Task: estimate the r2SCAN+U+rVV10 result for Bi2FeO5 [P1, no. 1].
Answer: mass density 8.79 g/cm3 and decomposition energy (negative if stable) 43 meV atom⁻¹

Q: What does r2SCAN give for Ga3MnNi2 [P-3m1, no. 164]?
A: The mass density is 8.25 g/cm3, the decomposition energy (negative if stable) is 112 meV atom⁻¹, the atomization energy per atom is 3.78 eV atom⁻¹ and the density of states at the Fermi energy is 0.39 per eV per atom.

Task: estimate the r2SCAN+U result for F4PtTi [P2_1/m, no. 11].
Answer: mass density 5.75 g/cm3, decomposition energy (negative if stable) 80 meV atom⁻¹ and density of states at the Fermi energy 0.24 per eV per atom

Q: What does r2SCAN+rVV10 give for MnRh2S4 [Fd-3m]?
A: The mass density is 5.21 g/cm3 and the atomization energy per atom is 4.69 eV atom⁻¹.

Q: What does r2SCAN give for Fe4Ge3LaSiTh [Amm2, no. 38]?
A: The mass density is 7.88 g/cm3, the atomization energy per atom is 4.94 eV atom⁻¹ and the density of states at the Fermi energy is 0.42 per eV per atom.

Q: What does r2SCAN give for N5TiZr3 [C2/m, no. 12]?
A: The mass density is 6.21 g/cm3, the decomposition energy (negative if stable) is 33 meV atom⁻¹, the atomization energy per atom is 6.88 eV atom⁻¹ and the density of states at the Fermi energy is 0.14 per eV per atom.

Task: estimate the r2SCAN result for LaCmAu2 [Pbcm, no. 57].
Answer: mass density 12.26 g/cm3, decomposition energy (negative if stable) 5 meV atom⁻¹, atomization energy per atom 4.50 eV atom⁻¹ and density of states at the Fermi energy 0.58 per eV per atom

Task: estimate the r2SCAN result for Ta3Ru5 [Cmmm].
Answer: mass density 14.34 g/cm3, decomposition energy (negative if stable) 39 meV atom⁻¹, atomization energy per atom 7.28 eV atom⁻¹ and density of states at the Fermi energy 0.57 per eV per atom

Task: estimate the r2SCAN result for Ba2CuTaTe5 [P2_1/c, no. 14].
Answer: mass density 5.77 g/cm3, decomposition energy (negative if stable) 57 meV atom⁻¹ and atomization energy per atom 4.11 eV atom⁻¹

Q: What does r2SCAN give for N14NbTi10W3 [P1, no. 1]?
A: The mass density is 8.04 g/cm3, the decomposition energy (negative if stable) is 110 meV atom⁻¹, the atomization energy per atom is 6.63 eV atom⁻¹ and the density of states at the Fermi energy is 0.37 per eV per atom.

Task: estimate the SCAN result for BaB2C4 [C2].
Answer: mass density 3.69 g/cm3 and density of states at the Fermi energy 0.01 per eV per atom

Q: What does r2SCAN+rVV10 give for Cs2SrSnI6 [P21/c]?
A: The mass density is 4.59 g/cm3, the decomposition energy (negative if stable) is -2 meV atom⁻¹ and the atomization energy per atom is 3.06 eV atom⁻¹.

Q: What does r2SCAN give for Y3ScSi3 [P21/c]?
A: The mass density is 4.16 g/cm3, the decomposition energy (negative if stable) is 18 meV atom⁻¹, the atomization energy per atom is 5.18 eV atom⁻¹ and the density of states at the Fermi energy is 0.40 per eV per atom.

Task: estimate the r2SCAN result for dihafnium silicide (Hf2Si) [I4/mcm, no. 140].
Answer: mass density 11.51 g/cm3, decomposition energy (negative if stable) -75 meV atom⁻¹, atomization energy per atom 6.59 eV atom⁻¹ and density of states at the Fermi energy 0.38 per eV per atom
Experimentally, it has a density of 11.7 g/cm³ (tetragonal, calculated from lattice constants).

Task: estimate the r2SCAN result for aluminum phosphate (AlPO4) [P-6, no. 174].
Answer: mass density 2.07 g/cm3, decomposition energy (negative if stable) 250 meV atom⁻¹ and atomization energy per atom 5.67 eV atom⁻¹
In experiments on AlPO4 (phase not stated), the density is 2566 kg/m³ (298 K).

Q: What does r2SCAN+rVV10 give for AlFe2Sb [P2_1, no. 4]?
A: The mass density is 7.36 g/cm3, the decomposition energy (negative if stable) is 285 meV atom⁻¹, the atomization energy per atom is 3.98 eV atom⁻¹ and the density of states at the Fermi energy is 0.33 per eV per atom.

Q: What does r2SCAN give for As4Ba2CrV3 [P4_2/mcm, no. 132]?
A: The mass density is 5.78 g/cm3, the decomposition energy (negative if stable) is -3 meV atom⁻¹, the atomization energy per atom is 4.15 eV atom⁻¹ and the density of states at the Fermi energy is 0.39 per eV per atom.

Task: estimate the r2SCAN+rVV10 result for CrO5Ru [P4/n, no. 85].
Answer: mass density 4.94 g/cm3, decomposition energy (negative if stable) 15 meV atom⁻¹ and atomization energy per atom 5.02 eV atom⁻¹

Q: What does r2SCAN give for Ca5Bi6NiO12Cl6 [Pm]?
A: The mass density is 5.67 g/cm3, the decomposition energy (negative if stable) is 37 meV atom⁻¹ and the atomization energy per atom is 4.40 eV atom⁻¹.

Task: estimate the r2SCAN+rVV10 result for BGaO6Sn2 [P-1, no. 2].
Answer: mass density 5.94 g/cm3 and atomization energy per atom 5.39 eV atom⁻¹

Q: What does r2SCAN+rVV10 give for AlIrNbTe5 [P6_3mc, no. 186]?
A: The mass density is 7.15 g/cm3, the decomposition energy (negative if stable) is 118 meV atom⁻¹, the atomization energy per atom is 4.22 eV atom⁻¹ and the density of states at the Fermi energy is 0.38 per eV per atom.

Q: What does r2SCAN+rVV10 give for FIrS [R-3, no. 148]?
A: The mass density is 8.49 g/cm3, the decomposition energy (negative if stable) is -3 meV atom⁻¹ and the atomization energy per atom is 4.86 eV atom⁻¹.

Q: What does r2SCAN give for FeIr2Mn3 [Amm2, no. 38]?
A: The mass density is 12.38 g/cm3, the decomposition energy (negative if stable) is 65 meV atom⁻¹, the atomization energy per atom is 5.06 eV atom⁻¹ and the density of states at the Fermi energy is 0.56 per eV per atom.

Task: estimate the r2SCAN+U result for MnNiO2 [Pnnm, no. 58].
Answer: mass density 5.98 g/cm3 and decomposition energy (negative if stable) 122 meV atom⁻¹